trigonal Ni2In3 (P-3m1) | DFT-r2SCAN | F_vib(50 K): 25 meV/atom | F_vib(100 K): 20 meV/atom | F_vib(200 K): -2 meV/atom | F_vib(298 K): -36 meV/atom | F_vib(600 K): -183 meV/atom | F_vib(1000 K): -438 meV/atom
tetragonal Ba5Ho8Zn4O21 (I4/m) | DFT-r2SCAN | F_vib(50 K): 50 meV/atom | F_vib(100 K): 48 meV/atom | F_vib(200 K): 35 meV/atom | F_vib(298 K): 14 meV/atom | F_vib(600 K): -92 meV/atom | F_vib(1000 K): -289 meV/atom
pyrite cobalt disulfide | DFT-r2SCAN | F_vib(50 K): 49 meV/atom | F_vib(100 K): 48 meV/atom | F_vib(200 K): 39 meV/atom | F_vib(298 K): 20 meV/atom | F_vib(600 K): -76 meV/atom | F_vib(1000 K): -262 meV/atom
ScVO3 (Pnma) | r²SCAN+U | F_vib(50 K): 70 meV/atom | F_vib(100 K): 69 meV/atom | F_vib(200 K): 62 meV/atom | F_vib(298 K): 49 meV/atom | F_vib(600 K): -28 meV/atom | F_vib(1000 K): -185 meV/atom
monoclinic HoP5 (holmium pentaphosphide) (P21/m) | DFT-r2SCAN | F_vib(50 K): 50 meV/atom | F_vib(100 K): 48 meV/atom | F_vib(200 K): 35 meV/atom | F_vib(298 K): 14 meV/atom | F_vib(600 K): -91 meV/atom | F_vib(1000 K): -287 meV/atom
triclinic Ba3(VO)2(PO4)4 (P-1) | DFT-r2SCAN | F_vib(50 K): 85 meV/atom | F_vib(100 K): 83 meV/atom | F_vib(200 K): 73 meV/atom | F_vib(298 K): 56 meV/atom | F_vib(600 K): -27 meV/atom | F_vib(1000 K): -190 meV/atom
monoclinic Ca2Pd3O8 (C2/m) | DFT-r2SCAN | F_vib(50 K): 70 meV/atom | F_vib(100 K): 69 meV/atom | F_vib(200 K): 62 meV/atom | F_vib(298 K): 48 meV/atom | F_vib(600 K): -31 meV/atom | F_vib(1000 K): -191 meV/atom
trigonal K2TiF6 (potassium fluorotitanate) (P-3m1) | DFT-r2SCAN | F_vib(50 K): 46 meV/atom | F_vib(100 K): 43 meV/atom | F_vib(200 K): 27 meV/atom | F_vib(298 K): 2 meV/atom | F_vib(600 K): -115 meV/atom | F_vib(1000 K): -327 meV/atom
C12H26Cl2N2O2 (P-1) | r²SCAN+rVV10 | F_vib(50 K): 242 meV/atom | F_vib(100 K): 241 meV/atom | F_vib(200 K): 236 meV/atom | F_vib(298 K): 229 meV/atom | F_vib(600 K): 189 meV/atom | F_vib(1000 K): 105 meV/atom
rhombohedral V3MoO6 (R3) | r²SCAN+U | F_vib(50 K): 68 meV/atom | F_vib(100 K): 68 meV/atom | F_vib(200 K): 61 meV/atom | F_vib(298 K): 47 meV/atom | F_vib(600 K): -30 meV/atom | F_vib(1000 K): -189 meV/atom
tetragonal BeS (beryllium sulfide) (P42/mnm) | DFT-r2SCAN | F_vib(50 K): 73 meV/atom | F_vib(100 K): 72 meV/atom | F_vib(200 K): 66 meV/atom | F_vib(298 K): 53 meV/atom | F_vib(600 K): -21 meV/atom | F_vib(1000 K): -174 meV/atom
tetragonal ordered Hg0.5Zn0.5S (P-4m2) | DFT-r2SCAN | F_vib(50 K): 32 meV/atom | F_vib(100 K): 26 meV/atom | F_vib(200 K): 3 meV/atom | F_vib(298 K): -30 meV/atom | F_vib(600 K): -173 meV/atom | F_vib(1000 K): -423 meV/atom